formula & space group & system & theory & remark & result & measured \\
\hline
bare (111) face of copper & - & reaction Ru(EtCp)2 → C14H17Ru* + H* (by C-H scission; Ru(EtCp)2 = bis(ethylcyclopentadienyl)ruthenium) at a full inhibitor layer of trichloro(propyl)silane (bound by Si(nPr)Cl3 → SiC3H7Cl2* + Cl*; 2.0 per nm²), less one molecule per cell,, 1.48 nm² of surface per supercell & optB88-vdW//r2SCAN+rVV10 & not checked against measurements; an unconfirmed saddle; the inhibitors move aside, over an unknown barrier & saddle-point energy relative to the isolated reactants -0.01 eV; energy barrier with respect to the adsorbed state 1.38 eV; increase in TS energy caused by the inhibitor, relative to the uninhibited surface, each at its best site -0.18 eV & - \\
Si dangling bond back-bonded to three N atoms near the interface of Si$_3$N$_4$ on the polar faces of GaN & - & 1.0 Å into the amorphous Si3N4 from interface 2, the N face, (000-1), of GaN against Si3N4, total charge 0, reaction: Si• + HF → Si-F + H & r2SCAN+rVV10 & one path at one site in one model; the released atom ends up bonded, not free; not checked against measurements & energy of the initial state with respect to the neutral dangling bond plus free HF -0.51 eV; E$_{TS}$ relative to neutral DB + HF(g) -0.24 eV; reaction energy at infinite separation of reactants and products -0.87 eV & - \\
CH$_3$CH$_2$CH$_3$ adspecies on the Si termination of NiSi$_2$(111) & - & - & detailed balance with unit sticking on r2SCAN+rVV10//rev-vdW-DF2 & the same calculation in rev-vdW-DF2 missed its lab check on binding energies & log10 k$_{des}$ (s⁻¹) at 200 °C 12.5; log10 k$_{des}$ (s⁻¹) at 300 °C 12.9; log10 k$_{des}$ (s⁻¹) at 400 °C 13.1 & - \\
orthorhombic GaPd$_2$Y & Pnma, No. 62 & r²SCAN geometry, cell setting with c < b < a & r2SCAN+SOC + Boltzmann transport with a constant mean free path & the same calculation in r2SCAN missed its lab check & weak-field ordinary Hall coefficient at 295 K with the magnetic field along the a axis 1.60 ×10⁻¹⁰ m³/C; ordinary Hall coefficient for B ∥ b and ω$_{cτ}$ ≪ 1 at 295 K (R$_H$ < 0 for electrons) 3.56 ×10⁻¹⁰ m³/C; ordinary weak-field Hall coefficient at 295 K with the field along the c axis (negative for electron-like carriers) 4.10 ×10⁻¹⁰ m³/C; ordinary R$_H$ at 295 K (low-field limit, directional average, negative if electron-like) 3.09 ×10⁻¹⁰ m³/C & - \\
La2O3 & P-3m1 & A-type structure, in tension along [0001], other stresses relaxed & RPBE & - & true stress in tension at 1% strain 0.88 GPa; true stress in tension at 2.5% strain 2.18 GPa; true stress in tension at 5% strain 4.21 GPa; true stress in tension at 7.5% strain 5.93 GPa; true stress in tension at 10% strain 6.97 GPa; true stress in tension at 11.2% strain 7.17 GPa & - \\
surface reaction CH$_2$CCH(ads) → CH$_2$CC(ads) + H(ads) on the Mo/N-terminated (001) plane of β-Mo$_2$N & - & - & harmonic transition-state theory on r2SCAN+rVV10//rev-vdW-DF2 & the same calculation in rev-vdW-DF2 missed its lab check on barriers; the program warned about an electronic state & log10 of the rate constant of the forward reaction in s⁻¹ at 200 °C 11.3; log10 of the rate constant of the forward reaction in s⁻¹ at 300 °C 11.6; log10 of the rate constant of the forward reaction in s⁻¹ at 400 °C 11.8; log10(k$_{rev}$/s⁻¹) at 300 °C, per site at unit coverages 8.8 & - \\
amorphous Ga-Zn-O with Ga:Zn = 1:1 & - & Zn atom (neighbours O at 1.88, 1.94 and 1.95 Å; nearest metal Zn at 2.82 Å; 2.14 Å from the defect) at an O vacancy (charge +1; the missing O was bonded to 4 Zn; nearest metals Zn at 1.9 Å, Zn at 1.9 Å, Zn at 2.1 Å, Zn at 2.8 Å and Ga at 3.3 Å) & LAK on r2SCAN geometries & not checked against measurements; a learned potential made the glass; the isotropic part lacks core polarization; this form is never the stable one in HSE06 & isotropic ⁶⁷Zn hyperfine coupling constant 10.0 MHz; ⁶⁷Zn HFC tensor principal value of least magnitude 6.1 MHz; intermediate-magnitude principal value of the ⁶⁷Zn hyperfine tensor 9.4 MHz; largest-magnitude principal value of the ⁶⁷Zn hyperfine tensor 14.5 MHz & - \\
gaseous IrCp(CO)(PF3) & - & name: carbonyl(cyclopentadienyl)(trifluorophosphine)iridium & ωB97M-V without VV10//ωB97X-D3(BJ) & - & μ 3.69 D & - \\
amorphous InGaZnO_x (In/Ga/Zn molar ratio 1/2/1) & - & Ga atom (bonded to 5 O at 1.88 to 2.08 Å), quenched, defect-free, sample ID 4 & LAK on r2SCAN geometries & such values missed their lab check; a learned potential made the glass & ⁷¹Ga quadrupole coupling C_Q (eQV_zz/h) 10.7 MHz & - \\
θ-TaN & - & - & DFT-r2SCAN & - & a 2.937 Å; lattice constant c 2.885 Å & a = 2.925, c = 2.876 Å (δ, WC type, N-deficient, TaN0.80-TaN0.90) \\
BH$_2$Cl* on Ir(111) & - & - & detailed balance with unit sticking on r2SCAN+rVV10//rev-vdW-DF2 & the same calculation in rev-vdW-DF2 missed its lab check on binding energies & log10 k$_{des}$ (s⁻¹) at 200 °C -8.7; log10 k$_{des}$ (s⁻¹) at 300 °C -4.3; log10 k$_{des}$ (s⁻¹) at 400 °C -1.2 & - \\
amorphous InGaZnO_x (In/Ga/Zn molar ratio 3/2/1) & - & 102 O atoms, quenched, defect-free, sample ID 2 & r2SCAN with semicore states & such values missed their lab check; a learned potential made the glass & avg. ¹⁷O QCC magnitude (C_Q, all sites) 3.79 MHz; mean absolute ¹⁷O quadrupolar coupling constant C_Q over the 55 sites coordinated by 3 metal atoms 4.84 MHz; mean absolute ¹⁷O quadrupolar coupling constant C_Q over the 46 sites coordinated by 4 metal atoms 2.61 MHz & - \\
gaseous Ti(N(CH3)2)Br3 & - & - & ωB97X-D3(BJ) & - & dipole moment μ 4.40 D & - \\
an isolated pair of neutral As and Te atoms & - & lowest electronic state found, head-on collision, by centre-of-mass energy & scalar-relativistic ωB97M-V & not checked against measurements & classical turning point at 1 eV 1.889 Å; classical turning point at 3 eV 1.817 Å; classical turning point at 10 eV 1.658 Å; classical turning point at 30 eV 1.441 Å; classical turning point at 100 eV 1.156 Å; classical turning point at 300 eV 0.909 Å & - \\
amorphous InGaZnO_x (In/Ga/Zn molar ratio 10/1/1) & - & O atom (bonded to 4 In; 3.93 Å from the defect) at interstitial H (charge +1; as a hydroxyl; nearest metals In at 2.5 Å, In at 2.7 Å, Ga at 2.7 Å, In at 2.8 Å and In at 2.9 Å) & LAK on r2SCAN geometries & such values missed their lab check; a learned potential made the glass; includes a lasting rearrangement of the glass & C_Q(¹⁷O) 1.53 MHz & - \\
isolated In atom on defective free-standing ML 1H-MoS$_2$ (one V_S, upper S sublayer) & - & - & RPBE on r2SCAN+rVV10 geometries & the same calculation in r2SCAN+rVV10 missed its lab check & binding strength at the deepest site, measured from the isolated atom (positive if bound) 1.79 eV; transition-state energy for penetration relative to the free atom 5.09 eV; most favorable site energy, adatom on the perfect sheet as reference -1.12 eV; energy difference between the penetration transition state and an adatom on the pristine sheet, positive if the transition state is higher 5.76 eV & - \\
the reaction CNH2* → CNH* + H* on Si-terminated hexagonal MoSi2(10-11) & - & - & harmonic transition-state theory on optB88-vdW//rev-vdW-DF2 & the same calculation in rev-vdW-DF2 missed its lab check on barriers; the barrier may be too low, as DFT didn't follow the whole path & log10 of the rate constant of the forward reaction in s⁻¹ at 200 °C 2.3; log10 of the rate constant of the forward reaction in s⁻¹ at 300 °C 4.1; log10 of the rate constant of the forward reaction in s⁻¹ at 400 °C 5.4; log10(k$_{rev}$/s⁻¹) at 300 °C, per site at unit coverages 1.4 & - \\
attack of aqueous F⁻, accompanied by NH$_4$⁺, on SiO$_2$ (modeled by the Si(OSiH$_3$)$_2$(OH)-OSiH$_3$ cluster) with rupture of the Si–O bond & - & associative mechanism, 3 additional explicit waters, preformed etchant complex at 1 mol/L & LC-ωPBE-D3(BJ)/SMD//B3LYP-D4 & this method missed its lab check; the change with temperature is unreliable & log10 of the per-bond transition state theory rate in s⁻¹ at 80 °C with 1 M preformed etchant complex 0.0 & - \\
surface decomposition of Ti(C$_2$H$_5$)(CH$_3$)Cl$_2$* to Ti(C$_2$H$_4$)(CH$_3$)Cl$_2$* + H* on the Al termination of Al$_3$Ti(110) & - & - & r2SCAN+rVV10//rev-vdW-DF2 & the same calculation in rev-vdW-DF2 missed its lab check; further bonds break past the saddle & activation energy from the adsorbed reactant 1.09 eV & - \\
second transition state in the aqueous cleavage of the Si-F bond of Si(SiH3)3-F (a cluster model of silicon after a halogen's etch) by NH3 & - & 3 further explicit waters, etchant at 1 mol/L, associative path; at this point: Si-F breaks & ωB97M-V/SMD//B3LYP-D4 & - & WBI of the Si–F bond to the leaving group 0.15; intrinsic atomic orbital partial charge on the central silicon atom 0.46 e; charge of the departing F atom in the intrinsic atomic orbital basis -0.71 e & - \\
gas-phase reaction Sn(iPr)Cl3 → SnCl3 + iPr & - & - & a collision-limit estimate on CCSD(T)//PBE0-D3(BJ) & not checked against measurements & upper bound on log10(k∞/s⁻¹) at 200 °C -10.1; upper bound on log10(k∞/s⁻¹) at 300 °C -4.9; upper bound on log10(k∞/s⁻¹) at 400 °C -1.2 & - \\
gaseous Te(OH)(OMe)⁻ & - & doublet, anion of: hydroxo(methoxo)tellurium & ωB97X-D3(BJ) & - & shortest center-to-ligand Te-O distance 2.140 Å; longest center-to-ligand Te–O distance 2.151 Å; angle subtended at Te by two O atoms 172 deg & - \\
clean C(100)-(2×1) surface of diamond, with symmetric dimers, after uptake of 23.7 F atoms/nm² & - & reaction HF(g) → F(surface) + 1/2 H2(g), periodic surface cell, 1.01 nm² in area & rev-vdW-DF2//r2SCAN+rVV10 & r2SCAN+rVV10 missed its lab check on metals; a rebuilt layer, which a real surface needn't reach; r2SCAN+rVV10's magnetism here may be an artefact & avg. reaction energy, zero to current coverage -0.21 eV & - \\
monoclinic Ga$_2$O$_3$ & - & Te$_{O}$, O site, CN = 4 (Ga), d$_{avg}$ = 2.01 Å, M = 0 μB (q = +6), 1 μB (q = +5), metastable at q = +5 & DFT-HSE06 & it has rearranged away from the named sites; the same atoms are lower as another defect; one charge is never the lowest (negative U); an unsure charge correction & (+6/+5) level relative to the valence band maximum 1.91 eV; (+6/+5) level's depth below the conduction band minimum 2.30 eV & - \\